Simulation summary

| compound | space group | method | formation energy [eV per atom] | measured |
|---|---|---|---|---|
| Ga2BiAs | P-4m2 | r2SCAN+rVV10 | -0.15 | - |
| Bi4Te5S | P-6m2 | HSE06+D3 | -0.26 | - |
| Pt3In2Ga intermetallic | P6/mmm, #191 | r2SCAN+rVV10 | -0.54 | - |
| Bi2CdSe3Cl2 | C2/m | DFT-r2SCAN | -0.70 | - |
| Cs2SiF6 | Fm-3m | DFT-r2SCAN | -3.43 | formation enthalpy = -2801 kJ/mol (298 K) |
| thorium diselenide | P2_1/m, #11 | rev-vdW-DF2 | -1.75 | - |
| KBa2Pt3Sb3 (potassium barium platinum antimonide) | P6_3/mcm, #193 | r2SCAN+rVV10 | -0.84 | - |
| Hf3AlB4 | P-6m2 | DFT-r2SCAN | -0.89 | - |
| CaMgOsH6 (calcium magnesium osmium hydride) | F-43m, #216 | DFT-r2SCAN | -0.53 | - |
| BaZnSi2O6 | C2/c, #15 | DFT-r2SCAN | -2.82 | - |
| URuB4 | Cmmm | DFT-r2SCAN | -0.58 | - |
| LiScS2 (lithium scandium sulfide) | P-3m1, #164 | r2SCAN+rVV10 | -2.01 | - |